DFT results

* InGaZnO$_4$ in a low-density amorphous state at 5.24 g/cm³, O atom (bonded to 1 In, 1 Ga and 1 Zn; to 2 In, 1 Ga and 1 Zn without the defect; 3.72 Å from the defect) at an O vacancy holding one H (charge +1; as H on metal; the missing O was bonded to 2 In and 1 Ga; nearest metals Ga at 1.8 Å, In at 2.3 Å, In at 2.4 Å, Ga at 3.3 Å and In at 3.4 Å): r2SCAN meta-GGA (remark: such values missed their lab check; a learned potential made the glass) oxygen-17 quadrupolar coupling C_Q -4.30 MHz, asymmetry parameter of the nuclear quadrupole interaction 0.35